crystal, space group, method, result
La6CuGa5, "Cmmm, orthorhombic", DFT (r2SCAN), "electrons per atom (filled shells, Ga 4s) 1.2; band centre from the Fermi level (filled shells, Ga 4s) -5.84 eV; electrons per atom (filled shells, Ga 4p) 2.0; band centre from the Fermi level (filled shells, Ga 4p) -1.36 eV"
CaYCu4, "Imm2, orthorhombic", DFT (r2SCAN), "electrons per atom (filled shells, Y 4d) 2.3; band centre from the Fermi level (filled shells, Y 4d) -2.37 eV; electrons per atom (filled shells, Cu 3d) 9.8; band centre from the Fermi level (filled shells, Cu 3d) -3.14 eV"
monoclinic KH2PO4, "P21, monoclinic", DFT (r2SCAN), "electrons per atom (filled shells, K 3p) 6.0; band centre from the valence band top (filled shells, K 3p) -10.64 eV; electrons per atom (filled shells, H 1s) 0.4; band centre from the valence band top (filled shells, H 1s) -7.39 eV; electrons per atom (filled shells, P 3p) 1.1; band centre from the valence band top (filled shells, P 3p) -4.92 eV"
Sr2ScUO6, "P21/c, monoclinic", r2SCAN+U, "electrons per atom (filled shells, Sc 3d) 1.2; band centre from the valence band top (filled shells, Sc 3d) -3.48 eV; electrons per atom (filled shells, U 6d) 1.7; band centre from the valence band top (filled shells, U 6d) -3.98 eV; electrons per atom (filled shells, U 5f) 2.6; band centre from the valence band top (filled shells, U 5f) -1.64 eV"
Zr5Ge2As, I4/mcm, DFT (r2SCAN), "electrons per atom (filled shells, As 4s) 1.5; band centre from the Fermi level (filled shells, As 4s) -11.53 eV; electrons per atom (filled shells, As 4p) 3.7; band centre from the Fermi level (filled shells, As 4p) -3.68 eV"
CsLiBr2, "P4/nmm, tetragonal", r2SCAN+rVV10, "electrons per atom (filled shells, Cs 5p) 6.0; band centre from the valence band top (filled shells, Cs 5p) -6.62 eV; electrons per atom (filled shells, Br 4p) 5.8; band centre from the valence band top (filled shells, Br 4p) -1.07 eV"
K2YNpTe4, "P2/m, monoclinic", r2SCAN+rVV10, "electrons per atom (filled shells, Te 5s) 1.7; band centre from the valence band top (filled shells, Te 5s) -10.48 eV; electrons per atom (filled shells, Te 5p) 4.8; band centre from the valence band top (filled shells, Te 5p) -2.08 eV"
YbPb, P4/mmm, DFT (r2SCAN), "electrons per atom (filled shells, Pb 6p) 2.6; band centre from the Fermi level (filled shells, Pb 6p) -2.19 eV"
La3Rh2In4, P-6, DFT (r2SCAN), "electrons per atom (filled shells, In 5s) 1.1; band centre from the Fermi level (filled shells, In 5s) -5.56 eV; electrons per atom (filled shells, In 5p) 2.0; band centre from the Fermi level (filled shells, In 5p) -2.14 eV"
C12H12BIN2O3, "P-1, triclinic", r2SCAN+rVV10, "electrons per atom (filled shells, O 2p) 4.9; band centre from the valence band top (filled shells, O 2p) -3.75 eV; electrons per atom (filled shells, N 2p) 3.8; band centre from the valence band top (filled shells, N 2p) -4.91 eV; electrons per atom (filled shells, I 5p) 5.0; band centre from the valence band top (filled shells, I 5p) -1.39 eV"
SrIrIn3Ga, "Pmma, orthorhombic", DFT (r2SCAN), "electrons per atom (filled shells, Ga 4s) 1.1; band centre from the Fermi level (filled shells, Ga 4s) -6.67 eV; electrons per atom (filled shells, Ga 4p) 2.1; band centre from the Fermi level (filled shells, Ga 4p) -3.83 eV"
FeCrO2Br2, "Pmm2, orthorhombic", r2SCAN+U+rVV10, "electrons per atom (filled shells, Br 4p) 5.4; band centre from the valence band top (filled shells, Br 4p) -2.42 eV"
V2SiO7, "P63/m, hexagonal", DFT (r2SCAN), "electrons per atom (filled shells, V 3d) 2.9; band centre from the valence band top (filled shells, V 3d) -3.33 eV; electrons per atom (filled shells, Si 3p) 0.8; band centre from the valence band top (filled shells, Si 3p) -5.12 eV; electrons per atom (filled shells, O 2p) 4.8; band centre from the valence band top (filled shells, O 2p) -2.45 eV"
Tm3Ir3Ga8, "Immm, orthorhombic", DFT (r2SCAN), "electrons per atom (filled shells, Tm 5d) 2.1; band centre from the Fermi level (filled shells, Tm 5d) -2.90 eV; electrons per atom (filled shells, Ir 5d) 8.0; band centre from the Fermi level (filled shells, Ir 5d) -2.98 eV; electrons per atom (filled shells, Ga 4s) 1.0; band centre from the Fermi level (filled shells, Ga 4s) -7.17 eV"
C26H40FeN2O2, P-1, r2SCAN+rVV10, "electrons per atom (filled shells, N 2p) 3.0; band centre from the valence band top (filled shells, N 2p) -5.05 eV; electrons per atom (filled shells, H 1s) 0.7; band centre from the valence band top (filled shells, H 1s) -6.04 eV; electrons per atom (filled shells, Fe 3d) 6.7; band centre from the valence band top (filled shells, Fe 3d) -0.61 eV"
BaDyIO6, "P312, trigonal", DFT (r2SCAN), "electrons per atom (filled shells, Ba 5p) 5.9; band centre from the valence band top (filled shells, Ba 5p) -10.20 eV; electrons per atom (filled shells, Dy 5d) 1.2; band centre from the valence band top (filled shells, Dy 5d) -2.48 eV; electrons per atom (filled shells, I 5p) 1.4; band centre from the valence band top (filled shells, I 5p) -5.60 eV"